Calculated properties

* glassy InGaZnO4, Zn atom (bonded to 4 O; 2.50 Å from the defect) at interstitial H (charge +1; as a hydroxyl; nearest metals Zn at 2.5 Å, Ga at 2.5 Å, In at 2.6 Å, Zn at 2.6 Å and In at 2.9 Å): LAK on r²SCAN geometries (remark: such values missed their lab check; a learned potential made the glass; includes a lasting rearrangement of the glass) zinc-67 quadrupolar coupling C_Q 21.4 MHz